First-principles data

| compound | system | method | remark | average Born effective charge of Y along the a axis [e] | mean yttrium dynamical effective charge along the b axis [e] | mean yttrium Born dynamical charge along c [e] | average Born effective charge of Nb along the a axis [e] | mean niobium dynamical effective charge along the b axis [e] | mean niobium Born dynamical charge along c [e] |
|---|---|---|---|---|---|---|---|---|---|
| perovskite SrTiO₃ with 1 Y_Ti and 1 Nb_Ti substitutions in 4 formula units | lowest arrangement found, stress-free, space group P1, pseudocubic axes a ≤ b ≤ c | PBEsol on r2SCAN+rVV10 geometries | not checked against measurements | 4.66 | 4.67 | 4.83 | 6.79 | 6.83 | 6.98 |